When Zn3HfSe2Br6 (space group P21/c) is calculated with PET-OMat-S (machine-learned potential), the cell volume per atom is 29.4 A^3/atom. When C4H8N2O2Se (space group P-1) (-0.5% biaxial strain in the (010) plane) is calculated with PBEsol+D3(BJ) (remark: doubtful), the hole effective mass m_h* harmonically averaged over directions is 3.772 m0. When TaAu5 (space group P-62m) is calculated with DFT (r2SCAN), the cell volume per atom is 17.4 A^3/atom. We ran PBEsol+DMFT on VAu (space group P21/m) and found that its largest screened d-shell local moment in the paramagnetic phase is 0.356 μB, its maximum short-time (τ = 0) d-shell moment is 1.961 μB and its m*/m_band is 1.331. When HfZrIr2Co2In2 (space group P-4m2) is calculated with MGGAC, the density of states N(E) averaged over approximately E_F ± 0.2 eV is 0.306 states/eV per atom, the spin polarization P close to the Fermi level is 86.59 % and the maximum local spin moment is 1.433 μB. When Ni2Ag2In5Bi (space group P3m1) (at 0.5 GPa) is calculated with PET-OMat-S (machine-learned potential), the cell volume per atom is 21.6 A^3/atom. We ran PET-OMat-S (machine-learned potential) on Sc3CoGa3Ge2 (space group P-62m) and found that its bulk modulus is 94 GPa. When Zn2HgSe2Te (space group Cm) is calculated with LDA+U, the cell volume per atom is 25.1 A^3/atom.